crystal	case	method	remark	dopant or impurity segregation energy, bulk Cu substitutional site as zero (negative if trapped) [eV]
S solute atom at the Σ3 (111) symmetric tilt grain boundary about [1-10] in fcc Cu	most stable interstitial site, one solute atom per 0.66 nm²	r2SCAN	this method missed its lab check	1.87